Simulation summary

Within r2SCAN+rVV10, GaLa4SeS2 in P2/m, monoclinic is found to have a mean net atomic charge of La from Bader analysis of 1.54 e, a mean net atomic charge of Ga from Bader analysis of -1.69 e, a mean net atomic charge of Se from Bader analysis of -1.45 e and a mean net atomic charge of S from Bader analysis of -1.51 e. Within r2SCAN+rVV10, ThNiCsSe3 in P-1, triclinic is found to have a mean net atomic charge of Cs from Bader analysis of 0.80 e, a mean net atomic charge of Ni from Bader analysis of 0.32 e, a mean net atomic charge of Th from Bader analysis of 2.19 e and a mean net atomic charge of Se from Bader analysis of -1.10 e. Within r2SCAN+rVV10, CsLi2I3 in P-4m2 is found to have a mean net atomic charge of Cs from Bader analysis of 0.81 e, a mean net atomic charge of Li from Bader analysis of 0.89 e and a mean net atomic charge of I from Bader analysis of -0.87 e. Ga5Cu3La2 in P-4m2, tetragonal was studied in DFT (r2SCAN), where its mean net atomic charge of La from Bader analysis equals 1.50 e, its mean net atomic charge of Cu from Bader analysis equals -0.41 e and its mean net atomic charge of Ga from Bader analysis equals -0.35 e. Within DFT (r2SCAN), AlIr3Y2 in R-3m, rhombohedral is found to have a mean net atomic charge of Y from Bader analysis of 1.67 e, a mean net atomic charge of Ir from Bader analysis of -1.75 e and a mean net atomic charge of Al from Bader analysis of 1.92 e. ZnAgPt6 in P4/mmm, tetragonal was studied in DFT (r2SCAN), where its mean net atomic charge of Pt from Bader analysis equals -0.20 e, its mean net atomic charge of Ag from Bader analysis equals 0.35 e and its mean net atomic charge of Zn from Bader analysis equals 0.84 e. Tl2(OH)Br in P21/m was studied in r2SCAN+rVV10, where its mean net atomic charge of Tl from Bader analysis equals 0.67 e, its mean net atomic charge of O from Bader analysis equals -1.23 e, its mean net atomic charge of H from Bader analysis equals 0.54 e and its mean net atomic charge of Br from Bader analysis equals -0.66 e. Ba3Sr5Ti8O24 in P4/mmm was studied in DFT (r2SCAN), where its mean net atomic charge of Ba from Bader analysis equals 1.56 e, its mean net atomic charge of Sr from Bader analysis equals 1.64 e, its mean net atomic charge of Ti from Bader analysis equals 2.33 e and its mean net atomic charge of O from Bader analysis equals -1.31 e.